Computed values

crystal, space group, theory, computed E_g [eV]
GeNi6Si7, Pm, DFT (PBEsol), 0.00
V2MoO6, P42/mnm, HSEsol, 0.00